Simulation summary

compound & symmetry & theory & result & experiment \\
\hline
tetragonal lead tetrafluoride & I$\bar{4}$2m, tetragonal & r2SCAN & heat of formation -1.99 eV/atom & PbF4 (I4/mmm): formation enthalpy = -225.1 kcal/mol (single crystal, 298 K) \\
Ti2SeBr4 & Imm2 & r2SCAN+U+rVV10 & theoretical minimum direct band gap 1.32 eV & - \\
monoclinic SrEuH$_{4}$ & P2$_{1}$/m, monoclinic & r2SCAN+rVV10 & theoretical minimum direct band gap 0.53 eV & - \\
orthorhombic Re$_{3}$PN & Cmcm, orthorhombic & r2SCAN & D$_{calc}$ 16.29 g/cm3; formation energy with respect to competing phases 450 meV per atom; E$_{coh}$ 5.95 eV/atom; D(E$_{F}$) 0.49 per eV per atom & - \\